Computed values

formula & symmetry & system & method & average outward breathing displacement of the defect's nearest neighbours [angstrom] & maximum displacement of a host atom from its unrelaxed position [angstrom] \\
\hline
rhombohedral Sc$_{2}$Zn$_{3}$O$_{6}$ & R3m & neutral vacant Zn site (VZn) (site 3 of 3), 44-atom cell & r2SCAN & 0.203 & 0.221 \\